{"compound": "Ge(111)-H surface", "system": "reaction GeH3(g) + H* → GeH4(g) (abstraction by a radical) at a surface Ge atom, in-plane supercell area 1.25 nm²", "method": "transition-state theory on HSE06-D3(BJ)//r2SCAN+rVV10 with a CCSD(T) cluster correction", "remark": "r2SCAN+rVV10 missed its lab check on barriers", "log10(rate/s⁻¹) per free site from the gas at 1 Torr, 300 °C": 3.0, "log10(rate/s⁻¹) per free site from the gas at 1 Torr, 400 °C": 3.2, "log10(rate/s⁻¹) per free site from the gas at 1 Torr, 500 °C": 3.4, "log10[k(300 °C)/s⁻¹], starting from the adsorbed state": 11.1, "log10[k(400 °C)/s⁻¹], starting from the adsorbed state": 11.4}
{"compound": "β-Si3N4(0001) with 6.0 F and 6.0 NH per nm²", "system": "etch step (*N)2(*NH)SiF + HCl(g) → (*N)2SiClF···*NH2 (HCl adding across the Si-N back bond (to *NH)), 1.50 nm² cell", "method": "transition-state theory on RPBE//r2SCAN+rVV10", "remark": "r2SCAN+rVV10 missed its lab check on barriers", "log10(r/s⁻¹) for barrier crossing per vacant site from the gas at 1 Torr and 25 °C": -26.3, "log10(r/s⁻¹) for barrier crossing per vacant site from the gas at 1 Torr and 250 °C": -14.1, "log10(r/s⁻¹) for barrier crossing per vacant site from the gas at 1 Torr and 600 °C": -7.6}